First-principles data

Crystal; Case; Functional; Remark; Result
complex formation in water (C6H8N3O2⁻ + [Al(H2O)6]³⁺ ⇌ [Al(C6H8N3O2)(H2O)3]²⁺ + 3 H2O); ligand, in any protonation state: L-histidinate; ωB97M-V/SMD//B3LYP-D4 with 12 explicit outer waters; "this method missed its lab check; the method's mean absolute error on like measurements is 1.8 log units"; "log K for binding at 25 °C 8.8; Δ_rG° at 25 °C -50.0 kJ mol⁻¹"
[In(H2O)6]³⁺ + C3H4N2 ⇌ [In(C3H4N2)(H2O)5]³⁺ + H2O in water; ligand, in any protonation state: pyrazole; PBE0-D3(BJ)/SMD//B3LYP-D4 with 12 explicit outer waters; "the same calculation in ωB97M-V/SMD missed its lab check; the method's mean absolute error on like measurements is 2.2 log units"; log K for binding at 25 °C 2.0